First-principles data

crystal & symmetry & method & remark & ΔH$_{mix}$ relative to Cd$_{3}$ZnS$_{4}$ (R3m) and Cd$_{3}$MgS$_{4}$ (R3m) [meV/atom] \\
\hline
cadmium magnesium zinc sulfide Cd$_{6}$MgZnS$_{8}$ & Pm & r2SCAN & doubtful: it includes the strain energy of another functional's geometry & 0.064 \\